1. Rh in place of one Ni atom in the top plane of the ferromagnetic Ni(100) surface: r2SCAN+rVV10 on rescaled rev-vdW-DF2 geometries (remark: the same calculation in rev-vdW-DF2 missed its lab check on pure metals) incorporation energy of Rh in place of Ni with respect to crystalline Rh and ferromagnetic crystalline Ni -0.07 eV, energy of segregation from the corresponding site 5.2 Å deep to this site (negative if favorable) -0.14 eV
2. NiSi(010) slab with one I atom substituted at the Ni site 5.0 Å below its Ni/Si-terminated surface, axis convention b < a < c: RPBE on rescaled rev-vdW-DF2 geometries (remark: the same calculation in rev-vdW-DF2 missed its lab check on pure metals; metastable, as a structure with a displaced host atom lies lower) substitutional defect formation energy E_f (I source: gaseous HI − ½ H2, Ni sink: ferromagnetic solid Ni) 6.54 eV
3. single B-for-Ti substitution 5.1 Å under the mixed Si–Ti termination of TiSi(210), unit-cell axes b < c < a, B not retained on the lattice site: rev-vdW-DF2 (remark: this method missed its lab check on pure metals) B-on-Ti defect formation energy E_f (chemical potentials: gas-phase BH3 − 3/2 H2 for B, elemental solid for Ti) 2.67 eV
4. substitutional Sn on one Si site 5.3 Å below the Si-terminated ZrSi2(021) surface, c < a < b setting: RPBE on rescaled rev-vdW-DF2 geometries (remark: the same calculation in rev-vdW-DF2 missed its lab check on pure metals; not fully relaxed) substitutional energy of Sn at the Si site (reference states: crystalline α-Sn and Si) 0.75 eV
5. single S_Si defect in the first atomic layer of Co/Si-terminated CoSi2(110): rev-vdW-DF2 (remark: this method missed its lab check on pure metals) reaction energy for substituting S for Si, consuming H2S(g) and releasing H2(g) and Si(s) -0.64 eV, energy of segregation from the corresponding site 3.8 Å deep to this site (negative if favorable) -1.39 eV
6. substitutional H on one Si site 4.5 Å below the Si-terminated IrSi(011) surface, b<a<c, H to one side of the vacancy, vacancy creation included: r2SCAN+rVV10 on rescaled rev-vdW-DF2 geometries (remark: the same calculation in rev-vdW-DF2 missed its lab check on pure metals; a whole plane shifted sideways, so it may depend on the slab's size) ΔE_sub for H replacing Si, gas-phase ½ H2 and solid Si references 2.85 eV
7. Sc in place of one Si atom 4.6 Å below the Si/Ti-terminated C54-TiSi2(131) surface, axes a < b < c: RPBE on rescaled rev-vdW-DF2 geometries (remark: the same calculation in rev-vdW-DF2 missed its lab check on pure metals) substitutional energy of Sc at the Si site (μ_Sc and μ_Si from the pure solids) 1.09 eV
8. Zr substituting for one Mo atom at a depth of 2.4 Å in Si-terminated hexagonal MoSi2(10-11): BEEF-vdW on rescaled rev-vdW-DF2 geometries (remark: the same calculation in rev-vdW-DF2 missed its lab check on pure metals) substitutional energy of Zr at the Mo site (μ_Zr and μ_Mo from the pure solids) 0.37 eV, energy of segregation from the corresponding site 4.6 Å deep to this site (negative if favorable) 0.11 eV